| crystal | symmetry | functional | formation energy [eV/atom] | experimental value |
|---|---|---|---|---|
| NaRuO₂ | C2/m | SCAN | -1.37 | - |
| Na₂BaO | I4/mmm | r²SCAN | -1.36 | - |
| CrRu₃B₈ | Pmm2 | GGA-PBEsol | -0.35 | - |
| chalcopyrite ZnSiAs₂ | I4̄2d | HSE | -0.27 | formation enthalpy = -92.9 kJ/mol |
| Ga₄GeTe₄ | Cc | r2SCANh | -0.39 | - |
| SnSb | P6₃/mmc | r²SCAN | 0.06 | - |
| Cs₄Al₃Ti₄BO₁₆ | I4̄2m | r²SCAN | -3.00 | - |
| Sb2TeSe2 | R-3m | r2SCAN+rVV10 | -0.19 | - |
| Ca₆CBi₂ | Fm3̄m | r²SCAN | -0.67 | - |
| CuAu-type NaBi | - | r2SCAN+rVV10 | -0.39 | formation enthalpy = -15.6 kcal/mol (298 K) |
| Ag₆Hg₂ZrTiNb₆O₂₄ | R3 | r2SCANh | -2.11 | - |
| Cd2Sb2O4IBr | Pm | r2SCAN+rVV10 | -1.27 | - |
| Cs₈HgIn₁₀ | P4/nnc | r²SCAN | -0.25 | - |
| Cs₂MgHgBr₆ | Fm3̄m | r2SCAN+rVV10 | -1.51 | - |
| AlTi₆N₄ | P6₃/mmc | r²SCAN | -1.58 | - |
| PtSnS₄ | P2/m | HSE06+D3 | -0.48 | - |